Computed values

gaseous Sn(iPrCp)2 was studied in PBE0-D3(BJ), where its smallest Sn-C interatomic distance, central atom to ligand equals 2.568 angstrom, its longest Sn–C distance from central atom to ligand equals 2.844 angstrom, its q(Sn) of the central atom, IAO equals 0.74 e and its q_Bader(Sn), central atom equals 1.01 e.

Within ωB97X-D3(BJ), gaseous SnMe3(NCO)⁻ (doublet, anion of: (isocyanato)trimethyltin) is found to have a minimum Sn–C distance between central atom and ligand of 2.167 angstrom, a center-to-ligand d_max(Sn–C) of 2.256 angstrom, a tin–nitrogen distance of 2.371 angstrom, a smallest ∠(C–Sn–C) of 98 degrees, a θ_max(C–Sn–C) of 103 degrees and a smallest C–Sn–N bond angle of 90 degrees.